W (110), bare, reaction [C2H3O2]* + Hf(NMe2)4 → NMe2* + [C2H3O2]Hf(NMe2)3* (Hf(NMe2)4 = tetrakis(dimethylamido)hafnium) at a full inhibitor layer of acetic acid (bound by AcOH → C2H3O2* + ½ H2; 7.4 per nm²), less one molecule per cell,, surface cell area 1.48 nm² by optB88-vdW//r2SCAN+rVV10 (remark: not checked against measurements; from a constrained structure, not a true saddle) → transition-state energy relative to the separated reactants 4.70 eV, activation barrier from the adsorbed state 5.41 eV
amorphous SiO2 with 4.1 OH per nm², reaction O-H* + Ru(tmm)(CO)3 → O-Ru(CO)3(tmm·H)* (Ru(tmm)(CO)3 = tricarbonyl(trimethylenemethane)ruthenium) at a full inhibitor layer of acetic acid (bound by AcOH + OH* → C2H3O2* + H2O; 3.4 per nm²), 1.45 nm² cell by rev-vdW-DF2//r2SCAN+rVV10 (remark: not checked against measurements; an unconfirmed saddle; one patch of a glass that a learned potential made; the slab has a lower form) → transition-state energy relative to the separated reactants 1.25 eV, activation barrier from the adsorbed state 1.79 eV, shift of the transition-state energy by the inhibitor, inhibited less uninhibited surface, each at its best site 1.01 eV
TiN(100) (clean surface), reaction RuO4 → RuO3* + O* at a full inhibitor layer of ethanol (bound by EtOH → C2H5O* + ½ H2; 6.7 per nm²), surface cell area 1.78 nm² by r2SCAN+rVV10 (remark: not checked against measurements; a higher saddle may lie on the way; a surface atom is drawn up, over an unknown barrier; from a constrained structure, not a true saddle) → transition-state energy relative to the separated reactants -3.44 eV, shift of the transition-state energy by the inhibitor, inhibited less uninhibited surface, each at its best site 3.55 eV
Cu (111), bare, reaction Ru(dmbd)(CO)3 → Ru(dmbd)(CO)2* + CO* (Ru(dmbd)(CO)3 = tricarbonyl(2,3-dimethylbutadiene)ruthenium) at a full inhibitor layer of butanethiol (bound by BuSH → C4H9S* + ½ H2; 6.1 per nm²), surface cell area 1.48 nm² by rev-vdW-DF2//r2SCAN+rVV10 (remark: not checked against measurements; a surface atom is drawn up, over an unknown barrier; from a constrained structure, not a true saddle) → transition-state energy relative to the separated reactants 4.32 eV, activation barrier from the adsorbed state 4.70 eV
a-Si3N4 with 4.3 NH2/nm² and 4.3 NH/nm², reaction [C5H9O2]* + HfCl4 → Cl* + [C5H9O2]HfCl3 at a full inhibitor layer of pivalic acid (bound by tBuCOOH + NH2* → C5H9O2* + NH3; 3.4 per nm²), surface cell area 1.16 nm² by HSE06-D3(BJ)//r2SCAN+rVV10 (remark: not checked against measurements; from a constrained structure, not a true saddle; its edge-sharing tetrahedra may be unusually reactive; one patch of a glass that a learned potential made; the slab has a lower form) → transition-state energy relative to the separated reactants 3.35 eV, activation barrier from the adsorbed state 3.80 eV
bare Al(111), reaction MoO2Cl2 → MoOCl2* + O* (dissociative adsorption), 1.10 nm² cell by rev-vdW-DF2//r2SCAN+rVV10 (remark: r2SCAN+rVV10 missed its lab check on barriers; a barrierless path may exist; a higher saddle may lie on the way; a lower path may exist; other bonds change too; the saddle covers only a later part of the step) → transition-state energy relative to the separated reactants -2.92 eV, E_a,rev 1.13 eV
Si4O5N2 in the amorphous state, reaction Si-O + H2O → Si-OH + H-O of one molecule with one Si-O bond, 3 typical bonds, averaged by r2SCAN+rVV10 (remark: barely checked against measurements; a learned potential made the glass; probably about 0.2 eV too low, to judge by coupled cluster on molecules; at some sites the attacked bond doesn't fully break; at some sites a higher saddle may lie on the way) → E_TS (vs. free gas + empty glass) 1.58 eV, barrier height from the molecule's lowest-energy configuration adjacent to the bond 2.00 eV
amorphous Al2O3 with 7.2 OH per 100 Å² of surface, reaction MoCl5 → MoCl4* + Cl* at a full inhibitor layer of hexafluoroacetylacetone (enol) (bound by Hhfac + OH* → C5HO2F6* + H2O; 2.7 per nm²), less one molecule per cell,, surface cell area 1.11 nm² by HSE06-D3(BJ)//r2SCAN+rVV10 (remark: not checked against measurements; one patch of a glass that a learned potential made; the slab has a lower form) → transition-state energy relative to the separated reactants -0.36 eV, activation barrier from the adsorbed state 0.48 eV, shift of the transition-state energy by the inhibitor, inhibited less uninhibited surface, each at its best site 1.60 eV
amorphous HfO2 with 6.7 OH per 100 Å² of surface, reaction O-H* + Hf(MeCp)2Me(OMe) → O-Hf(MeCp)2(OMe)* + CH4 (Hf(MeCp)2Me(OMe) = methoxo(methyl)bis(methylcyclopentadienyl)hafnium) at a full inhibitor layer of butylphosphonic acid (bound by BuPO3H2 + OH* → PC4H10O3* + H2O; 3.3 per nm²), less one molecule per cell,, surface cell area 1.19 nm² by ωB97M-V//r2SCAN+rVV10 (remark: not checked against measurements; an unconfirmed saddle; one patch of a glass that a learned potential made) → transition-state energy relative to the separated reactants -0.33 eV, activation barrier from the adsorbed state 0.92 eV, shift of the transition-state energy by the inhibitor, inhibited less uninhibited surface, each at its best site 0.16 eV
amorphous SiOₓ with x = 1.75 (modelled as Si40O70), reaction Si-O + H2O → Si-OH + H-O of one molecule with one Si-O bond, at one 1.64 Å bond picked for a low transition state and for a low product, with the attacked Si bonded to 3 O and 1 Si, and the leaving O to 2 Si at an angle of 139° to the bond by r2SCAN on r2SCAN+rVV10 geometries (remark: barely checked against measurements; the glass is a bond-switching model; probably about 0.2 eV too low, to judge by coupled cluster on molecules) → E_TS (vs. free gas + empty glass) 0.60 eV, barrier height from the molecule's lowest-energy configuration adjacent to the bond 0.85 eV
organosilicate glass (SiCOH) with one methyl group to each Si (modelled as Si22C22O33H66), reaction Si-O + NH3 → Si-NH2 + H-O of one molecule with one Si-O bond, lowest found in a search over such bonds by PBE0-D3(BJ) on r2SCAN+rVV10 geometries (remark: barely checked against measurements; the glass is a bond-switching model; probably about 0.2 eV too low, to judge by coupled cluster on molecules) → E_TS (vs. free gas + empty glass) 0.95 eV
porous organosilicate glass (SiCOH) with two methyl groups to three Si (modelled as Si27C18O45H54), reaction Si-O + NH3 → Si-NH2 + H-O of one molecule with one Si-O bond, lowest found in a search over such bonds by rev-vdW-DF2 on r2SCAN+rVV10 geometries (remark: barely checked against measurements; the glass is a bond-switching model; probably about 0.2 eV too low, to judge by coupled cluster on molecules) → E_TS (vs. free gas + empty glass) 0.87 eV
NiAl(110) (clean surface), reaction Hf(NMe2)4 → Hf(NMe2)3* + NMe2* (Hf(NMe2)4 = tetrakis(dimethylamido)hafnium) at a full inhibitor layer of aniline (bound by aniline → C6H6N* + ½ H2; 4.3 per nm²), less one molecule per cell,, surface cell area 0.92 nm² by rev-vdW-DF2//r2SCAN+rVV10 (remark: not checked against measurements; a structure isn't fully relaxed; a surface atom is drawn up, over an unknown barrier; from a constrained structure, not a true saddle) → transition-state energy relative to the separated reactants 1.95 eV, shift of the transition-state energy by the inhibitor, inhibited less uninhibited surface, each at its best site 3.37 eV
amorphous TiO2 with 4.1 OH per 100 Å² of surface, reaction [C2H3O2]* + Ru(tmm)(CO)3 → [C2H3O2]Ru(tmm)(CO)2* + CO (Ru(tmm)(CO)3 = tricarbonyl(trimethylenemethane)ruthenium) at a full inhibitor layer of acetic acid (bound by AcOH + OH* → C2H3O2* + H2O; 4.1 per nm²), surface cell area 1.46 nm² by HSE06-D3(BJ)//r2SCAN+rVV10 (remark: not checked against measurements; an unconfirmed saddle; one patch of a glass that a learned potential made) → transition-state energy relative to the separated reactants 1.10 eV, activation barrier from the adsorbed state 2.00 eV
Ru (0001), bare, reaction NiCp2 → C10H9Ni* + H* (by C-H scission; NiCp2 = bis(cyclopentadienyl)nickel), surface cell area 1.01 nm² by optB88-vdW//r2SCAN+rVV10 (remark: r2SCAN+rVV10 missed its lab check on barriers; crowded by its periodic images) → transition-state energy relative to the separated reactants -3.23 eV
amorphous SiBCN with 8 at.% H (Si28B24N54C8H10 model), reaction Si-N + H2O → Si-OH + H-N of one molecule with one Si-N bond, at one Si–N bond (1.86 Å) chosen for its low-lying transition state, where the attacked Si has 3 N and 1 C neighbors and the leaving N has 3 Si, at 107° and 119° to the bond by rev-vdW-DF2 on r2SCAN+rVV10 geometries (remark: barely checked against measurements; the glass is a bond-switching model; this glass's gap and easiest reactions may be those of defects; probably about 0.2 eV too low, to judge by coupled cluster on molecules) → E_TS (vs. free gas + empty glass) -0.53 eV, barrier height from the molecule's lowest-energy configuration adjacent to the bond 0.23 eV
non-crystalline SiOₓ of composition x = 1.5 (Si44O66 cell), reaction Si-Si + NH3 → Si-NH2 + H-Si of one molecule with one Si-Si bond, 3 typical bonds, averaged by rev-vdW-DF2 on r2SCAN+rVV10 geometries (remark: barely checked against measurements; the glass is a bond-switching model; probably about 0.2 eV too low, to judge by coupled cluster on molecules; many such bonds gave no path) → E_TS (vs. free gas + empty glass) 2.52 eV
amorphous sp² network of BN, reaction B-N + NH3 → B-NH2 + H-N of one molecule with one B-N bond, breaking one 1.48 Å bond, chosen for its low saddle-point energy, between an attacked B with 3 N ligands and a leaving N linking 3 B at 102° and 143° to the bond by rev-vdW-DF2 on r2SCAN+rVV10 geometries (remark: barely checked against measurements; the glass is a bond-switching model; probably about 0.2 eV too low, to judge by coupled cluster on molecules; the highest of 2 saddles) → E_TS (vs. free gas + empty glass) -1.25 eV, barrier height from the molecule's lowest-energy configuration adjacent to the bond 0.14 eV
bare C54-TiSi2(001), reaction Ru(tmm)(CO)3 → Ru(tmm)(CO)2* + CO* (Ru(tmm)(CO)3 = tricarbonyl(trimethylenemethane)ruthenium) at a full inhibitor layer of trimethoxy(propyl)silane (bound by Si(nPr)(OMe)3 → SiC5H13O2* + CH3O*; 1.3 per nm²), 1.57 nm² cell by optB88-vdW//r2SCAN+rVV10 (remark: not checked against measurements; the inhibitors move aside, over an unknown barrier; the slab has a lower form; the top may be a constrained point on the way into the layer) → transition-state energy relative to the separated reactants -0.55 eV, shift of the transition-state energy by the inhibitor, inhibited less uninhibited surface, each at its best site 1.64 eV
amorphous hydrogenated silicon carbonitride (a-SiCN:H) containing 39 at.% hydrogen (Si36N22C28H54 model), reaction Si-CH3 + NH3 → Si-NH2 + CH4 of one molecule with one Si-CH3 bond, one bond chosen for product stability, 1.85 Å long, coordination 2 N + 2 C at the attacked Si and 3 H + 1 Si at the leaving C, angles to the bond at that C 108°, 110°, 114° by rev-vdW-DF2 on r2SCAN+rVV10 geometries (remark: barely checked against measurements; the glass is a bond-switching model; probably about 0.2 eV too low, to judge by coupled cluster on molecules) → E_TS (vs. free gas + empty glass) 3.37 eV, barrier height from the molecule's lowest-energy configuration adjacent to the bond 3.59 eV
hydroxylated m-ZrO2(-111) surface (4.5 bridging OH/nm²), reaction O-H* + Hf(NEtMe)4 → O-Hf(NEtMe)3* + HNEtMe (Hf(NEtMe)4 = tetrakis(ethylmethylamido)hafnium), surface cell area 1.33 nm² by rev-vdW-DF2//r2SCAN+rVV10 (remark: r2SCAN+rVV10 missed its lab check on barriers) → transition-state energy relative to the separated reactants -1.47 eV
dimerized Si(100)-(2×1) surface saturated with one H atom per dimer atom, reaction Si-H* + MoO2Cl2 → Si-(MoO2Cl2·H)*, surface cell area 1.18 nm² by rev-vdW-DF2//r2SCAN+rVV10 (remark: r2SCAN+rVV10 missed its lab check on barriers) → transition-state energy relative to the separated reactants 0.25 eV
bare Mo(110), reaction [CHO2]* + Mo(CO)6 → [CHO2]Mo(CO)5* + CO at a full inhibitor layer of HCOOH (bound by HCOOH → CHO2* + ½ H2; 7.2 per nm²), 1.54 nm² cell by rev-vdW-DF2//r2SCAN+rVV10 (remark: not checked against measurements) → transition-state energy relative to the separated reactants 1.39 eV, activation barrier from the adsorbed state 1.69 eV, reaction energy to the adsorbed products, relative to the separated reactants 0.89 eV, E(separated products) − E(separated reactants) 0.89 eV
borophosphosilicate glass (BPSG) with 3 B and 2 P atoms per 14 Si atoms (Si28B6P4O75 cell), reaction P-O + H2O → P-OH + H-O of one molecule with one P-O bond, for one 1.58 Å P–O bond chosen for a low-energy transition state, attacked P bonded to 4 O, leaving O bonded to 1 P and 1 Si with a bond angle of 131° by PBE0-D3(BJ) on r2SCAN+rVV10 geometries (remark: barely checked against measurements; the glass is a bond-switching model; other bonds change too; probably about 0.2 eV too low, to judge by coupled cluster on molecules; the highest of 3 saddles; the H passes by way of another atom; a higher saddle may lie on the way) → E_TS (vs. free gas + empty glass) 0.78 eV